First-principles data

Compound  System  Method  Remark  Result
amorphous indium gallium oxide with an atomic In:Ga ratio of 1:5  In atom (bonded to 6 O at 2.13 to 2.64 Å), no defects, quench #2  DFT (r2SCAN)  such values missed their lab check, which had only other elements; a learned potential made the glass  ¹¹⁵In quadrupolar coupling constant C_Q 290 MHz; electric field gradient asymmetry parameter 0.40
amorphous In-Ga oxide (In:Ga = 2:1)  In atom (bonded to 5 O; 3.47 Å from the defect) at interstitial H (charge -1; as H on metal; nearest metals In at 1.8 Å, In at 2.2 Å, In at 2.5 Å, In at 3.0 Å and In at 3.2 Å)  HSE06 on r²SCAN geometries  such values missed their lab check, which had only other elements; a learned potential made the glass; usually not the lowest form at this charge; includes a lasting rearrangement of the glass  ¹¹⁵In quadrupolar coupling constant C_Q 306 MHz
amorphous InGaZnO4 (cooled at 3 K/ps)  In atom (with a share of the trapped electrons; neighbours O at 2.17, 2.25, 2.26, 2.26 and 2.63 Å; nearest metal Ga at 2.62 Å; 1.76 Å from the defect) at an O vacancy (charge 0; the missing O was bonded to 2 In and 1 Ga; nearest metals Ga at 1.5 Å, In at 1.8 Å, In at 2.4 Å, Zn at 3.2 Å and Zn at 3.2 Å)  DFT (r2SCAN)  such values missed their lab check, which had only other elements; a learned potential made the glass  ¹¹⁵In quadrupolar coupling constant C_Q 220 MHz; electric field gradient asymmetry parameter 0.61
In$_{2}$O$_{3}$ (amorphous)  In atom (bonded to 6 O; 3.56 Å from the defect) at interstitial H (charge -1; as a hydroxyl; nearest metals In at 2.3 Å, In at 2.6 Å, In at 2.7 Å, In at 2.8 Å and In at 3.0 Å)  HSE06 on r²SCAN geometries  such values missed their lab check, which had only other elements; a learned potential made the glass; it may ionize in a larger cell; metals trap two of the electrons, and in HSE06 such forms are almost never as stable as charge +1; includes a lasting rearrangement of the glass  ¹¹⁵In quadrupolar coupling constant C_Q 331 MHz